{"formula": "gas-phase reaction MoOF4 + C6H5OH → Mo(OC6H5)(OH)F4", "case": "second reactant: a molecular model of a phenolic hydroxyl; surface modeled: an oxidised carbon mask, or a resist", "xc": "PBE0-D3(BJ)//ωB97X-D3(BJ) (ωB97X-V for some structures)", "remark": "not checked against measurements", "activation enthalpy at 298 K (from separated reactants, singlet path) [kJ/mol]": 85.6}
{"formula": "low quartz (silicon(IV) oxide)", "case": "Mg(Si)-Hᵢ complex, total magnetization (μB): 0 for q = +1, 1 for q = 0, metastable minimum for q = +1", "xc": "DD-r2SCAN", "remark": "it has rearranged away from the named sites; a lower electronic state was found; such values missed their lab check", "relaxation energy (charge +1, from the geometry of charge 0) [eV]": 3.88, "relaxation energy (charge 0, from the geometry of charge +1) [eV]": 5.77}
{"formula": "elementary step CH₃CH₂CHC* + * → CH₃CHCHC* + H* on RuAl(100) with Al termination", "xc": "r2SCAN+rVV10//rev-vdW-DF2", "remark": "not checked against measurements", "reaction energy (each species adsorbed separately) [eV]": 0.16}
{"formula": "YAl₂Ge₂", "sg": "P3̄m1, trigonal", "case": "r2SCAN-relaxed structure", "xc": "LAK", "product ρλ of resistivity and mean free path (constant mean free path, along a) [×10⁻¹⁶ Ω m²]": 12.9, "product ρλ of resistivity and mean free path (constant mean free path, along c) [×10⁻¹⁶ Ω m²]": 95.2, "product ρλ of resistivity and mean free path (constant mean free path, from the conductivity's mean over directions) [×10⁻¹⁶ Ω m²]": 18.1}
{"formula": "Ca-doped wurtzite ZnO with Ca on 8.33% of cation sites", "case": "(0001)-oriented film at -1% biaxial strain, single Zn₄₄Ca₄O₄₈ special quasirandom structure, monodomain", "xc": "r2SCAN+rVV10", "remark": "this method missed its lab check", "piezoelectric constant d33,f of a clamped film (along its normal) [pm/V]": 6.42}
{"formula": "C2/m β-Ga₂O₃ as a free-standing (001) film of 6 cation layers", "case": "indexed on a 12.2 × 3.0 × 5.8 Å cell, 2×1 cell, with 2 × (O replaced by 2 F) on each face per 37 Å² cell", "xc": "r2SCAN+rVV10", "remark": "not checked against measurements", "mean bond length in cation layer 1 (counted from the surface, mean of both faces) [Å]": 1.907, "mean bond length in cation layer 2 (counted from the surface, mean of both faces) [Å]": 1.931, "mean bond length in cation layer 3 (counted from the surface, mean of both faces) [Å]": 1.930}
{"formula": "gaseous Rh(thd)", "case": "name: (2,2,6,6-tetramethyl-3,5-heptanedionato)rhodium", "xc": "r2SCAN-D4//ωB97X-D3(BJ)", "remark": "a ground state's spin is unsure", "electronic energy of the triplet relative to the singlet [eV]": 0.12}
{"formula": "aqueous-phase F⁻ attack that cleaves the Si–N bond of the SiN_x model cluster Si(NH₂)(OH)₂-NHSiH₃", "case": "3 added explicit waters, c(etchant) = 1 mol/L, along the associative path", "xc": "PBE0-D3(BJ)/SMD//B3LYP-D4", "remark": "this method missed its lab check; the change with temperature is unreliable; ωB97M-V's Si-N barriers are far below those from measured etch rates", "log10 of the Eyring rate per bond in s⁻¹ (80 °C, 1 mol/L of etchant)": 1.3}
{"formula": "non-crystalline InGaZnO₄", "case": "In atom (with a share of the trapped electrons; neighbours O at 2.12, 2.14 and 2.17 Å; nearest metal Zn at 2.62 Å; 2.55 Å from the defect) at interstitial H (charge -1; as a hydroxyl; nearest metals In at 2.6 Å, Zn at 2.6 Å, Ga at 2.7 Å, Ga at 2.8 Å and In at 3.0 Å)", "xc": "r2SCAN ΔSCF", "remark": "not checked against measurements; a learned potential made the glass; metals trap two of the electrons, and in HSE06 such forms are almost never as stable as charge +1; includes a lasting rearrangement of the glass; without the cell's charged background, about 0.2 eV higher per unit of positive charge", "core-level In 3d binding-energy shift (relative to its element's mean in the defect-free film) [eV]": -0.28}
{"formula": "bare Ru(0001)", "case": "reaction [C4H10O3P]H* + HfCl4 → [C4H10O3P]HfCl3* + HCl at a full inhibitor layer of butylphosphonic acid (bound by BuPO3H2 → PC4H10O3* + ½ H2; 5.7 per nm²), 1.57 nm² cell", "xc": "rev-vdW-DF2//r2SCAN+rVV10", "remark": "not checked against measurements; a higher saddle may lie on the way; an unconfirmed saddle; the reference layer relaxed to a lower form", "transition-state energy (relative to the separated reactants) [eV]": 0.91, "activation barrier (from the adsorbed state) [eV]": 1.30}
{"formula": "amorphous indium gallium oxide with an atomic In:Ga ratio of 2:1", "case": "O atom (bonded to 4 In; to 3 In without the defect; 2.77 Å from the defect) at interstitial H (charge -1; as H on metal; nearest metals In at 1.9 Å, Ga at 2.4 Å, In at 2.6 Å, Ga at 2.9 Å and In at 3.0 Å)", "xc": "r2SCAN", "remark": "such values missed their lab check; a learned potential made the glass; usually not the lowest form at this charge; the sign means little, as η is near 1", "quadrupole coupling C_Q of ¹⁷O [MHz]": -2.82, "field-gradient asymmetry η": 0.92}
{"formula": "(010)-oriented monoclinic HfO₂ between two (001)-oriented TiN electrodes", "case": "O atom (bonded to 3 Hf at 2.08 to 2.12 Å; 3.1 Å from the defect's centre; 4.3 Å into the monoclinic HfO2(010) from the electrode's outer plane) at N on O's site (4.3 Å into the monoclinic HfO2(010) from the electrode's outer plane) in a stack", "xc": "PBEsol ΔSCF on r2SCAN geometries", "remark": "atoms' shifts narrowly missed their lab check; one small model of the interface; the stack has a lower, rebuilt form; includes a wider rearrangement of the stack", "core-level O 1s binding-energy shift (relative to the same atom without the defect) [eV]": 0.61, "initial-state part of the O 1s shift (relative to the same atom without the defect) [eV]": 0.55, "final-state (screening) part of the O 1s shift (relative to the same atom without the defect) [eV]": 0.06}
{"formula": "copper", "sg": "Fm3̄m, cubic", "case": "adsorbed S* on the (111) facet, S in a mid-terrace hcp site on unreconstructed vicinal (332), coordinated to 3 terrace Cu, close-packed B-type steps (triangular microfacet), terrace width 11.7 Å, one S per 7.6 Å of step", "xc": "PBEsol", "remark": "converged only to about 0.04 eV", "change in the work function from the clean surface's [eV]": 0.21}
{"formula": "BPSG oxide with atomic ratios B/Si = 3/14 and P/Si = 2/14 (simulation cell Si₂₈B₆P₄O₇₅)", "case": "reaction B-O + H2O → B-OH + H-O of one molecule with one B-O bond, single representative site, bond length 1.38 Å, bond angle 142° at the leaving O, nearest neighbors 3 O for the attacked B and 1 B and 1 P for the leaving O", "xc": "r2SCAN+rVV10", "remark": "the glass is a bond-switching model", "zero-point correction to the energy of the molecule beside the bond before it reacts (relative to the free gas and the empty glass) [eV]": 0.08, "zero-point correction to the transition-state energy (relative to the free gas and the empty glass) [eV]": 0.02, "zero-point correction to the reaction energy (from the free gas and the empty glass) [eV]": 0.13}
{"formula": "gaseous MoCl(CO)2", "case": "name: dicarbonylchloromolybdenum", "xc": "PBE0-D3(BJ)//ωB97X-D3(BJ)", "remark": "not checked against measurements", "anion vertical detachment energy [eV]": 2.83}
{"formula": "surface reaction SiF₃_ads → SiF₂_ads + F_ads on single-crystal Mo(110)", "xc": "optB88-vdW//rev-vdW-DF2", "remark": "not checked against measurements", "reaction energy (each species adsorbed separately) [eV]": 0.28}
{"formula": "dissociative electron attachment to gas-phase FeBr₂(CO)₂ producing FeBr₂(CO)⁻ and CO", "xc": "B2GP-PLYP-D3(BJ)//ωB97X-D3(BJ)", "remark": "not checked against measurements; spin-contaminated", "thermochemical threshold energy at 0 K [eV]": -2.17}
{"formula": "beta-trisilicon tetranitride", "sg": "P6₃/m, hexagonal", "case": "Pt(Si) defect, charge +1, spin 1/2, about Cs symmetry, nucleus: Pt with 4 N at 1.84 to 2.00 Å, part of the defect and with the most spin", "xc": "DD-PBE0 on HSE06 geometries", "remark": "transition-metal guests' couplings missed their lab check; the orbital term is left out, and may be large", "axial ¹⁹⁵Pt hyperfine coupling b (A∥ = a + 2b) [MHz]": 213}
{"formula": "amorphous Al₂O₃ with 7.2×10¹⁴ OH/cm²", "case": "reaction O-[C3H9Si]* + Mo(NtBu)2(NMe2)2 → O-Mo(NtBu)2(NMe2)* + [C3H9Si]NMe2 (Mo(NtBu)2(NMe2)2 = bis(tert-butylimido)bis(dimethylamido)molybdenum) at a full inhibitor layer of (dimethylamino)trimethylsilane (bound by SiMe3(NMe2) + H* → SiC3H9* + C2H7N; 2.7 per nm²), lateral cell area: 1.11 nm²", "xc": "r2SCAN+rVV10", "remark": "one patch of a glass that a learned potential made; the slab has a lower form", "Bader charge of the reacting O atom at the transition state [e]": -1.64, "Bader charge of the reacting Si atom at the transition state [e]": 2.98, "Bader charge of the reacting Mo atom at the transition state [e]": 2.27, "Bader charge of the reacting N atom at the transition state [e]": -1.19}
{"formula": "hafnium(III) nitride", "sg": "Fm3̄m, cubic", "case": "Zn diffusing by the vacancy mechanism, on the Hf sublattice, in a pair with one Hf vacancy", "xc": "RPBE on r2SCAN geometries", "remark": "not checked against measurements", "solute-vacancy binding energy (positive if they attract) [eV]": 0.10}
{"formula": "Rh", "sg": "Fm-3m", "case": "jump of one solute Nb atom into a neighboring Rh vacancy, 2.69 Å jump with fractional vector 0, 0.5, 0.5", "xc": "RPBE + a wind-force scattering model", "remark": "the same calculation in r2SCAN missed its lab check; its sign is often wrong in transition metals", "electron-wind coefficient K, the wind's effective charge times the resistivity (negative if pushed along the electron flow) (current along the jump) [μΩ cm]": 106}
{"formula": "diffusion of the pair of substitutional S and a vacancy on Si sites along the (114)[1-10] symmetric tilt grain boundary in C11b WSi2", "xc": "PBEsol", "remark": "not checked against measurements", "segregation energy from the same defect in bulk WSi2 (negative if bound) [eV]": -2.59}
{"formula": "gas-phase reaction Zr(MeCp)2Me(OMe) → Zr(MeCp)2(OMe) + Me", "xc": "ωB97M(2)//PBE0-D3(BJ)", "remark": "not checked against measurements", "bond dissociation enthalpy at 298 K [kJ/mol]": 254.4}
{"formula": "LiPt", "sg": "P6̄m2, hexagonal", "xc": "r2SCAN+SOC + Boltzmann transport", "remark": "the same calculation in r2SCAN missed its lab check", "phonon-limited resistivity at 295 K (along a) [μΩ cm]": 4.23, "phonon-limited resistivity at 295 K (along c) [μΩ cm]": 14.0, "phonon-limited resistivity at 295 K (averaged over directions) [μΩ cm]": 5.51}